| compound | case | method | remark | maximum total electron ionization cross section σ_max [Å²] | energy of the electron-impact ionisation cross-section maximum [eV] |
|---|---|---|---|---|---|
| gaseous Sb(SiH3) | name: (silyl)antimony | binary-encounter-Bethe (BEB) theory on Hartree-Fock orbitals with an ωB97M-V threshold | not checked against measurements | 10.0 | 50 |